DFT results

Q: What does LDA give for Sc₂Ga₃AlN₆ (#65)?
A: The conduction-band effective mass is 0.26 m_0.

Task: estimate the PET-OMat-S (machine-learned potential) result for thallium tantalum selenide (#217) (remark: without LO-TO splitting).
Answer: maximum zone-center phonon frequency (no LO-TO splitting) 263 cm-1

Q: What does r2SCAN-L give for ScHf₂B₆ (#191)?
A: The formation energy from the elements is -0.98 eV per atom.

Q: What does PBEsol give for Sr2AuP (Fm-3m)?
A: The bulk modulus B is 51 GPa.